compound & case & functional & remark & result \\
\hline
H/Ru(0001) & H areal density 1.7 nm⁻², minimum-energy site & rev-vdW-DF2 & - & height of H relative to the top atomic plane of the clean surface 1.09 angstrom; shortest d(H–Ru) 1.91 angstrom; H Bader charge -0.24 e \\
transition state for diffusion of H into the Si-terminated tetragonal MoSi2(112) surface & θ_H = 1.2 atoms/nm², between the lowest energy minima in the depth ranges 0–2.15 Å and 2.15–4.3 Å & rev-vdW-DF2 & - & height of H relative to the top atomic plane of the clean surface -3.18 angstrom; shortest d(H–Mo) 1.74 angstrom; shortest d(H–Si) 1.76 angstrom; H Bader charge -0.55 e \\
transition state for inward diffusion of H at CoSi(100) with mixed Co/Si termination & θ_H = 1.3 atoms/nm², between the lowest energy minima in the depth ranges 0–2.15 Å and 2.15–4.3 Å & rev-vdW-DF2 & - & height of H relative to the top atomic plane of the clean surface -2.77 angstrom; shortest d(H–Co) 1.53 angstrom; shortest d(H–Si) 1.68 angstrom; H Bader charge -0.44 e \\
subsurface H_i in Rh(111) & hydrogen overlayer of 14.2 atoms/nm² (8 per cell), most loosely bound atom at its most stable interstitial site 2.15–4.3 Å deep, others left adsorbed & rev-vdW-DF2 & - & height of H relative to the top atomic plane of the clean surface -3.27 angstrom; shortest d(H–Rh) 1.91 angstrom; shortest distance from this hydrogen atom to another hydrogen atom of the layer 4.58 angstrom; H Bader charge -0.06 e \\
Al/Rh-terminated RhAl(110) with H in a subsurface interstitial position & 1.3 H nm⁻², minimum-energy site for 2.15 Å ≤ depth ≤ 4.3 Å & rev-vdW-DF2 & - & height of H relative to the top atomic plane of the clean surface -2.98 angstrom; shortest d(H–Rh) 1.64 angstrom; shortest d(H–Al) 1.95 angstrom; H Bader charge -0.38 e \\
atomic H on the ferromagnetic Co(0001) surface & 2.1 H atoms/nm², most stable site & rev-vdW-DF2 & - & height of H relative to the top atomic plane of the clean surface 1.00 angstrom; shortest d(H–Co) 1.74 angstrom; H Bader charge -0.27 e; change in the slab's magnetic moment -0.2 μB \\
H in place of one Al atom 1.1 Å below the Al-terminated Al3Ta(110) surface & H sits at the side of the vacancy, whose formation is included & rev-vdW-DF2 & - & height of H relative to the top atomic plane of the clean surface -0.17 angstrom; H displacement from the ideal lattice site 1.47 angstrom; shortest d(H–Ta) 1.89 angstrom; shortest d(H–Al) 2.04 angstrom; H Bader charge -0.67 e; maximum host-atom displacement 0.15 angstrom \\
transition state for diffusion of H into the Si-terminated tetragonal WSi2(112) surface & 9.7 hydrogen adatoms per square nanometer (8 per cell), all left on the surface but the most weakly bound, which is between its best surface site and its best buried site no deeper than 2.15 Å & rev-vdW-DF2 & - & height of H relative to the top atomic plane of the clean surface -1.86 angstrom; shortest d(H–Si) 1.65 angstrom; shortest d(H–W) 1.74 angstrom; shortest distance from this hydrogen atom to another hydrogen atom of the layer 3.77 angstrom; H Bader charge -0.62 e \\
substitutional H at a top-layer Al site of the Al-terminated θ-CuAl₂(001) surface & H sits at the side of the vacancy, whose formation is included & rev-vdW-DF2 & metastable, as the impurity lies lower away from the site & height of H relative to the top atomic plane of the clean surface 1.08 angstrom; H displacement from the ideal lattice site 2.17 angstrom; shortest d(H–Al) 1.74 angstrom; H Bader charge -0.78 e; maximum host-atom displacement 0.43 angstrom \\
H/Al(111) & H areal density 2.0 nm⁻², minimum-energy site & rev-vdW-DF2 & - & height of H relative to the top atomic plane of the clean surface 0.74 angstrom; shortest d(H–Al) 1.92 angstrom; H Bader charge -0.91 e \\
activated complex for hydrogen diffusion into the aluminum-terminated (110) face of Al₃Ti & 1.4 H atoms per nm², between the lowest-energy surface and subsurface (depth ≤ 2.15 Å) sites & rev-vdW-DF2 & - & height of H relative to the top atomic plane of the clean surface -1.73 angstrom; shortest d(H–Al) 1.79 angstrom; shortest d(H–Ti) 1.82 angstrom; H Bader charge -1.05 e \\
subsurface interstitial H under the Al-terminated γ-TiAl(110) surface & indices of the four-atom cell, 1.5 H atoms/nm², most stable site up to 2.15 Å deep & rev-vdW-DF2 & - & height of H relative to the top atomic plane of the clean surface -2.76 angstrom; shortest d(H–Ti) 1.98 angstrom; shortest d(H–Al) 2.04 angstrom; H Bader charge -0.89 e \\
activated complex for hydrogen diffusion into the silicon-terminated (111) face of CoSi₂ & 10.1 hydrogen adatoms per square nanometer (5 per cell), all left on the surface but the most weakly bound, which is between its best surface site and its best buried site no deeper than 2.58 Å & rev-vdW-DF2 & the saddle leads to a state with another adatom moved & height of H relative to the top atomic plane of the clean surface -1.44 angstrom; shortest d(H–Co) 1.50 angstrom; shortest d(H–Si) 1.85 angstrom; shortest distance from this hydrogen atom to another hydrogen atom of the layer 2.85 angstrom; H Bader charge -0.36 e \\
transition state for inward diffusion of H at NiSi(111) with mixed Ni/Si termination & axes b < a < c, the most weakly bound atom of an adsorbed layer of 10.4 H atoms/nm² (8 per cell), with the others left on the surface, between its most stable site up to 2.15 Å deep and that 2.15 to 4.3 Å deep & rev-vdW-DF2 & - & height of H relative to the top atomic plane of the clean surface -2.83 angstrom; shortest d(H–Ni) 1.55 angstrom; shortest d(H–Si) 1.78 angstrom; shortest distance from this hydrogen atom to another hydrogen atom of the layer 4.73 angstrom; H Bader charge -0.34 e \\
TiSi₂(111) (Strukturbericht C54, Si termination) with H on one top-plane Si site & axes a < b < c, H sits at the side of the vacancy, whose formation is included & rev-vdW-DF2 & the clean surface is partly reconstructed & height of H relative to the top atomic plane of the clean surface 0.45 angstrom; H displacement from the ideal lattice site 1.68 angstrom; shortest d(H–Si) 1.63 angstrom; shortest d(H–Ti) 1.98 angstrom; H Bader charge -0.60 e; maximum host-atom displacement 0.28 angstrom \\
Al/Sc-terminated Al₃Sc(111) with H in a subsurface interstitial position & areal hydrogen concentration 1.1 nm⁻², lowest-energy configuration with the atom in the first 2.15 Å below the surface & rev-vdW-DF2 & - & height of H relative to the top atomic plane of the clean surface -1.28 angstrom; shortest d(H–Al) 1.86 angstrom; shortest d(H–Sc) 2.06 angstrom; H Bader charge -0.93 e \\